First-principles data

Calculations on RhPrSi<sub>2</sub> in No. 63 with r2SCAN yield a shear modulus G of 53 GPa and a Young's modulus E of 139 GPa.
With r2SCAN, we obtain for Aurivillius-phase W<sub>2</sub>Bi<sub>2</sub>O<sub>9</sub> in No. 60 a shear modulus G of 52 GPa and a Young's modulus E of 125 GPa.
With PBEsol, we obtain for GaHf3N2 in P63/mmc a shear modulus G of 126 GPa and a Young's modulus E of 311 GPa.
With r2SCAN+rVV10, we obtain for GaZr<sub>4</sub>P in No. 124 a shear modulus G of 85 GPa and a Young's modulus E of 209 GPa.
With r2SCAN, we obtain for SnMg<sub>7</sub> in No. 187 a shear modulus G of 17 GPa and a Young's modulus E of 44 GPa.
With r2SCAN, we obtain for TaTi<sub>3</sub>N in No. 221 a shear modulus G of 97 GPa and a Young's modulus E of 248 GPa.
Calculations on δ-Hf<sub>3</sub>Lu<sub>4</sub>O<sub>12</sub> with r2SCAN yield a shear modulus G of 95 GPa and a Young's modulus E of 240 GPa.
Calculations on Zn<sub>3</sub>Ba<sub>2</sub>Si in No. 69 with r2SCAN yield a shear modulus G of 21 GPa and a Young's modulus E of 54 GPa.
Calculations on AlMn<sub>6</sub>Si in No. 12 with r2SCAN yield a shear modulus G of 66 GPa and a Young's modulus E of 160 GPa.
Calculations on CuSr<sub>2</sub>Si<sub>3</sub> in No. 69 with r2SCAN yield a shear modulus G of 54 GPa and a Young's modulus E of 128 GPa.
Calculations on MoMn3Ni12 in P4/mmm with r2SCAN yield a shear modulus G of 102 GPa and a Young's modulus E of 261 GPa.
With r2SCAN, we obtain for RhZr in No. 62 a shear modulus G of 51 GPa and a Young's modulus E of 138 GPa.
Calculations on CdK<sub>6</sub>Te<sub>4</sub> in No. 186 with r2SCAN+rVV10 yield a shear modulus G of 7 GPa and a Young's modulus E of 18 GPa.
Calculations on Ni<sub>5</sub>SiP in No. 123 with r2SCAN yield a shear modulus G of 89 GPa and a Young's modulus E of 236 GPa.
With r2SCAN, we obtain for In<sub>5</sub>Ba<sub>3</sub>Li<sub>2</sub> in No. 127 a shear modulus G of 16 GPa and a Young's modulus E of 41 GPa.
With r2SCAN, we obtain for Bi3FeNb12O36 in P1 a shear modulus G of 61 GPa and a Young's modulus E of 146 GPa.
With r2SCAN, we obtain for Rh<sub>5</sub>Sr<sub>6</sub>O<sub>15</sub> in No. 155 a shear modulus G of 46 GPa and a Young's modulus E of 119 GPa.
With r2SCAN+U, we obtain for mullite-type Fe<sub>4</sub>Bi<sub>2</sub>O<sub>9</sub> a shear modulus G of 45 GPa and a Young's modulus E of 116 GPa.
With r2SCAN, we obtain for La<sub>2</sub>O<sub>2</sub>Te (lanthanum oxytelluride) in No. 139 a shear modulus G of 36 GPa and a Young's modulus E of 92 GPa.
With r2SCAN+rVV10, we obtain for Cd<sub>3</sub>O<sub>2</sub>Cl<sub>2</sub> in No. 14 a shear modulus G of 22 GPa and a Young's modulus E of 61 GPa.
With r2SCAN, we obtain for Ga<sub>2</sub>Ta in No. 194 a shear modulus G of 36 GPa and a Young's modulus E of 100 GPa.
With r2SCAN, we obtain for Pt3Sn2 in Cmcm a shear modulus G of 42 GPa and a Young's modulus E of 115 GPa.
With r2SCAN, we obtain for NiGe (nickel monogermanide) in No. 129 a shear modulus G of 52 GPa and a Young's modulus E of 139 GPa.
With r2SCAN, we obtain for InCa in No. 139 a shear modulus G of 24 GPa and a Young's modulus E of 60 GPa.